Calculated properties

* L12 LiAl3(111) slab, 20.9 Å thin film: PET-MAD-S 1.6 (machine-learned potential) surface energy σ 0.84 J/m^2
* Si2P2S (Cmc21), neutral vacancy on the silicon sublattice (V_Si), calculated in a cell of 30 atoms: GGA-PBEsol theoretical maximum bandgap in the neighbourhood of the Fermi energy 0.435 eV, theoretical E_gap (HOMO-LUMO) 0.435 eV